## InGaZnO4 in the amorphous state, Zn atom (neighbours O at 1.95, 1.96 and 2.00 Å; H at 1.63 Å; nearest metal Ga at 2.95 Å; 1.63 Å from the defect) at an O vacancy holding two H (charge 0; as two H on metals; the missing O was bonded to 2 Ga and 1 Zn; nearest metals Ga at 1.9 Å, Zn at 2.1 Å, Ga at 2.5 Å, Ga at 3.1 Å and Zn at 3.4 Å)
r2SCAN meta-GGA results
remark: such values missed their lab check; a learned potential made the glass
C_Q(⁶⁷Zn): -13.7 MHz
electric field gradient asymmetry parameter: 0.61